Computed values

- B₄NP₃ (space group P4̄3m): GW (G0W0@PBEsol) calculated E_g^dir 1.313 eV